Computed values

formula  space group  system  method  remark  result
InAuAl2P4  #25  -  DFT (PBEsol)  without LO-TO splitting  top optical phonon 424 cm⁻¹
BiSbTe3  -  2D sheet  HSE06@PBE  -  ionization potential 5.41 eV